Computed values

- nickel [Fm-3m], unsupported (111) film with a thickness of 1.8 nm, made, 9 atomic layers: RPBE on rescaled PBEsol geometries (remark: not checked against measurements) formation energy per atom relative to the parent bulk crystal at 0 K 0.127 eV atom⁻¹, excess energy per unit nominal surface area at 0 K 1.68 J/m2
- Mo3Al [Pm-3n], free-standing 1.18 nm thick (100) film, 9 atomic layers, both faces Al/Mo-terminated: r2SCAN meta-GGA (remark: not checked against measurements) formation energy per atom relative to the bulk compound at 0 K (chemical potential of excess atoms taken from aluminum metal) 0.440 eV atom⁻¹, nominal-area surface energy γ (0 K, excess atoms at the chemical potential of bulk Al metal) 2.73 J/m2
- Al3Pd2 [P-3m1], unsupported (10-10) film with a thickness of 1.9 nm, made, 16 atomic layers, both faces Al-terminated: r2SCAN meta-GGA (remark: not checked against measurements) formation energy per atom relative to the bulk compound at 0 K (chemical potential of excess atoms taken from aluminum metal) 0.152 eV atom⁻¹, nominal-area surface energy γ (0 K, excess atoms at the chemical potential of bulk Al metal) 1.45 J/m2
- zirconium trialuminide [I4/mmm], unsupported (001) film with a thickness of 5.38 nm, made, D023 structure, 37 atomic layers, both faces Al-terminated and cut 2.14 Å above the next Al/Zr layer: PBEsol on rescaled r²SCAN geometries (remark: not checked against measurements) formation energy per atom relative to the bulk compound at 0 K (chemical potential of excess atoms taken from aluminum metal) 0.057 eV atom⁻¹, nominal-area surface energy γ (0 K, excess atoms at the chemical potential of bulk Al metal) 1.43 J/m2
- HfAl3 [I4/mmm], unsupported (101) film with a thickness of 2.96 nm, made, D022 structure, 33 atomic layers, both faces Al-terminated and cut 0.90 Å above the next Al layer: PBEsol on rescaled r²SCAN geometries (remark: not checked against measurements; partly reconstructed from the ideal cut) formation energy per atom relative to the bulk compound at 0 K (chemical potential of excess atoms taken from aluminum metal) 0.114 eV atom⁻¹, nominal-area surface energy γ (0 K, excess atoms at the chemical potential of bulk Al metal) 1.59 J/m2
- hafnium disilicide [Cmcm], unsupported (001) film with a thickness of 1.82 nm, made, 10 atomic layers: r2SCAN meta-GGA (remark: not checked against measurements) formation energy per atom relative to the parent bulk crystal at 0 K 0.167 eV atom⁻¹, excess energy per unit nominal surface area at 0 K 1.51 J/m2
- purple gold [Fm-3m], unsupported (110) film with a thickness of 1.06 nm, made, 5 atomic layers: PBEsol on rescaled r²SCAN geometries (remark: not checked against measurements) formation energy per atom relative to the parent bulk crystal at 0 K 0.285 eV atom⁻¹, excess energy per unit nominal surface area at 0 K 1.35 J/m2
- Nb3Al [Pm-3n], free-standing 0.49 nm thick (111) film, 7 atomic layers, both faces Al-terminated: PBEsol on rescaled r²SCAN geometries (remark: not checked against measurements) formation energy per atom relative to the bulk compound at 0 K (chemical potential of excess atoms taken from aluminum metal) 0.969 eV atom⁻¹, nominal-area surface energy γ (0 K, excess atoms at the chemical potential of bulk Al metal) 2.19 J/m2